Computed values

Al in place of one Si atom 0.6 Å below the Si-terminated hexagonal MoSi2(10-11) surface was studied in rev-vdW-DF2 (remark: this method missed its lab check on pure metals), where its Al-for-Si substitution energy vs. solid aluminum and silicon equals -0.07 eV and its segregation energy relative to the equivalent site 4.5 Å below the surface (negative if this site is favored) equals -0.14 eV. Mg substituting for one Si atom in the topmost atomic layer of Si-terminated C54 TiSi₂(111) (axes a < b < c, Mg relaxes off the site) was studied in rev-vdW-DF2 (remark: this method missed its lab check on pure metals; the clean surface is partly reconstructed), where its Mg-for-Si substitution energy vs. solid magnesium and silicon equals 0.17 eV and its segregation energy relative to the equivalent site 4.4 Å below the surface (negative if this site is favored) equals -1.18 eV.